First-principles data

Q: What does DFT-r2SCAN give for CuTi4Zn [P4/mmm, #123]?
A: The density is 5.671 g/cm³, the mean distance to the nearest neighbour is 2.722 Å, the lattice constant a is 2.954 Å, the lattice constant c is 10.75 Å and the mean distance from the Cu site to its 8 nearest neighbours is 2.694 Å.